DFT results

PBEsol predicts that Ti3NbO8 (P-4m2) has a density of states within about 0.4 eV of the Fermi level of 0.394 states/eV per atom, a spin polarisation near the Fermi level of 45.66 % and a largest spin moment on one atom of 0.245 μB.
r²SCAN gives gamma′-Fe4C (spin-paired calculation) a density of states within about 0.4 eV of the Fermi level of 2.027 states/eV per atom.
optB88-vdW predicts that TaWMo2S8 (P-6m2) (remark: doubtful) has a density of states within about 0.4 eV of the Fermi level of 0.174 states/eV per atom.
PBEsol predicts that MnLa2Ba2O6 (I4/mmm) (remark: doubtful: the average over energy may be far from the value at the Fermi level itself, and can even change the other way) has a density of states within about 0.4 eV of the Fermi level of 0.199 states/eV per atom.
PBE gives zeta phase Zn13Fe ((001) biaxial strain, ε = +0.8%) a density of states within about 0.4 eV of the Fermi level of 0.280 states/eV per atom.
PBE gives RuTiO4 (P2_1/c) (10 GPa) a density of states within about 0.4 eV of the Fermi level of 0.625 states/eV per atom, a spin polarisation near the Fermi level of -14.88 % and a largest spin moment on one atom of 0.358 μB.
PBEsol predicts that ordered Sn0.4375Si0.5625 (P3m1) has a density of states within about 0.4 eV of the Fermi level of 0.281 states/eV per atom.
PBEsol gives Si6C5Ge (Pmm2) a density of states within about 0.4 eV of the Fermi level of 0.082 states/eV per atom.
r²SCAN gives Nb5ZrN6 (Cmmm) (9 GPa) a density of states within about 0.4 eV of the Fermi level of 0.417 states/eV per atom.
LDA gives TaWMo2Se8 (P-6m2) (-1.5% biaxial strain in the (11-20) plane) a density of states within about 0.4 eV of the Fermi level of 0.203 states/eV per atom.
vdW-DF-cx gives Mo2Ti5C3N4 (Imm2) (remark: doubtful: the average over energy may be far from the value at the Fermi level itself, and can even change the other way) a density of states within about 0.4 eV of the Fermi level of 0.407 states/eV per atom.
r²SCAN gives NiCo6Fe7 (P2/m) ((001) biaxial strain, ε = +1%) a density of states within about 0.4 eV of the Fermi level of 0.518 states/eV per atom, a spin polarisation near the Fermi level of -48.34 % and a largest spin moment on one atom of 3.118 μB.
PBE+SOC gives ZrSi (Cmcm) a density of states within about 0.4 eV of the Fermi level of 0.435 states/eV per atom.
PBE predicts that NbTi2SnO8 (Imm2) (remark: doubtful) has a density of states within about 0.4 eV of the Fermi level of 0.322 states/eV per atom and a spin polarisation near the Fermi level of 10.92 %.
PBE predicts that Cr5TaN6 (P-6m2) ((0001) biaxial strain, ε = +1.5%) has a density of states within about 0.4 eV of the Fermi level of 0.725 states/eV per atom, an energy relative to the unstrained cell of 8.271 meV/atom and a mean in-plane stress, positive in tension of 9.997 GPa.
revPBE predicts that SrLa2Cu2O6 (I4/mmm) (-1% uniaxial strain along [100]) has a density of states within about 0.4 eV of the Fermi level of 0.169 states/eV per atom.
rev-vdW-DF2 gives ordered TaWSe2.5Te1.5 (P3m1) a density of states within about 0.4 eV of the Fermi level of 0.395 states/eV per atom.
r²SCAN+rVV10 gives Ta2Nb3TiC6 (Pm) a density of states within about 0.4 eV of the Fermi level of 0.325 states/eV per atom.
PBE gives TaGeC2 (P3m1) a density of states within about 0.4 eV of the Fermi level of 0.189 states/eV per atom.
PBEsol gives ZrPtSi (P4222) (+0.5% uniaxial strain along [100]) a density of states within about 0.4 eV of the Fermi level of 0.690 states/eV per atom, an energy relative to the unstrained cell of 0.110 meV/atom and a uniaxial stress, positive in tension of 0.397 GPa.
PBE predicts that L10 PdMn (P4/mmm) has a density of states within about 0.4 eV of the Fermi level of 0.463 states/eV per atom and a largest spin moment on one atom of 3.827 μB. As measured, PdMn (CuAuI type, P4/mmm) has an ordered moment of 4.4 μB (for Mn, 298 K, neutron diffraction).
LAK gives CrZr2Ta3N6 (P3m1) (in the Ta3Mo2CrN6 lattice) a density of states within about 0.4 eV of the Fermi level of 0.384 states/eV per atom.
PBEsol predicts that InB6P2Sb5 (R3m) has a density of states within about 0.4 eV of the Fermi level of 0.165 states/eV per atom.
PBE predicts that ordered W0.5Mo0.5B2 (P-3m1) ((0001) biaxial strain, ε = -1.2%) has a density of states within about 0.4 eV of the Fermi level of 0.290 states/eV per atom.